Calculated properties

Within ωB97M-V/C-PCM//B3LYP-D4, the aqueous cleavage of the Si-C bond of Si(OH)3-CH2Cl (a cluster model of a low-k film, as made or after a plasma) by water (associative pathway in pure water, 3 extra explicit H2O) (remark: this method missed its lab check; in ωB97M-V/SMD it lies below a neighboring minimum, so is no barrier from that side) is found to have an activation free energy from the separated reactants to the first transition state (Si–O bond formation) at 25 °C of 55.3 kJ/mol.

A Zn atom (bonded to 4 O at 1.89 to 2.11 Å) in a-InGaZnO (In:Ga:Zn = 4:2:3) (quenched structure 3, no defects) was studied in r²SCAN with semicore states (remark: such values missed their lab check; a learned potential made the glass; the sign means little, as η is near 1), where its ⁶⁷Zn quadrupole coupling constant (C_Q) equals -26.1 MHz.

Within RPBE//rev-vdW-DF2, the bond-breaking step that turns adsorbed CH3CHCH into adsorbed CH3CCH plus hydrogen adatom on Co/Si-terminated CoSi2(110) is found to have a transition-state energy relative to the adsorbed reactant of 0.86 eV.

interstitial H in amorphous InGaZnO4 of low density (5.53 g/cm³) (mean over O sites bonded to 1 Ga + 3 Zn) was studied in r2SCAN (remark: a learned potential made the glass; not checked against measurements), where its energy relative to the mean O site, charge state +1 equals 0.00 eV.